First-principles data

| Formula | Space group | System | Method | Result |
|---|---|---|---|---|
| hexagonal Al4BeB7 | P-6m2 | spin-orbit: if heavy | r2SCAN with the coupling to phonons | Sommerfeld coefficient γ in r2SCAN, with any correction for spin-orbit coupling 4.54 mJ/(mol K²) |
| tetragonal Sc4CON2 | P4/mmm | spin-orbit: if heavy | r2SCAN with the coupling to phonons | Sommerfeld coefficient γ in r2SCAN, with any correction for spin-orbit coupling 2.66 mJ/(mol K²) |
| cubic AlIn2S4 | Fd-3m | spin-orbit: if heavy | r2SCAN with the coupling to phonons | Sommerfeld coefficient γ in r2SCAN, with any correction for spin-orbit coupling 5.97 mJ/(mol K²) |
| Sc3Zr4Tc16Zn | P3m1 | spin-orbit: if heavy | r2SCAN with the coupling to phonons | Sommerfeld coefficient γ in r2SCAN, with any correction for spin-orbit coupling 135.45 mJ/(mol K²) |
| hexagonal MoMgB4 | P6/mmm | spin-orbit: if heavy | r2SCAN with the coupling to phonons | Sommerfeld coefficient γ in r2SCAN, with any correction for spin-orbit coupling 2.99 mJ/(mol K²) |
| tetragonal NbTi4N4 | I4/m | spin-orbit: if heavy | r2SCAN with the coupling to phonons | Sommerfeld coefficient γ in r2SCAN, with any correction for spin-orbit coupling 13.28 mJ/(mol K²) |
| hexagonal Al5Y3Si | P-62m | spin-orbit: if heavy | r2SCAN with the coupling to phonons | Sommerfeld coefficient γ in r2SCAN, with any correction for spin-orbit coupling 10.26 mJ/(mol K²) |
| SrMg2Ag4 | I4/mmm | - | r2SCAN with the coupling to phonons | Sommerfeld coefficient γ in r2SCAN, with any correction for spin-orbit coupling 8.29 mJ/(mol K²) |
| hexagonal RhRu2TcB4 | P-6m2 | spin-orbit: if heavy | r2SCAN with the coupling to phonons | Sommerfeld coefficient γ in r2SCAN, with any correction for spin-orbit coupling 9.01 mJ/(mol K²) |
| pyrite-type copper diselenide | - | - | r2SCAN with the coupling to phonons | Sommerfeld coefficient γ in r2SCAN, with any correction for spin-orbit coupling 6.56 mJ/(mol K²) |
| orthorhombic ZrHfSb | Pnma | - | Eliashberg theory (on r2SCAN's linear response, with PBEsol's spin-orbit correction) | Sommerfeld coefficient γ in r2SCAN, with any correction for spin-orbit coupling 8.29 mJ/(mol K²); superconducting temperature by anisotropic Eliashberg theory in r2SCAN, with any correction for spin-orbit coupling 0.6 K; electron-phonon coupling λ 0.45; superconducting temperature by isotropic Eliashberg theory 0.5 K; London penetration depth without defects in r2SCAN, with any correction for spin-orbit coupling 85 nm; coherence length without defects in r2SCAN, with any correction for spin-orbit coupling 526 nm |
| Sc3SeS2 | P-3m1 | spin-orbit: if heavy | r2SCAN with the coupling to phonons | Sommerfeld coefficient γ in r2SCAN, with any correction for spin-orbit coupling 13.21 mJ/(mol K²) |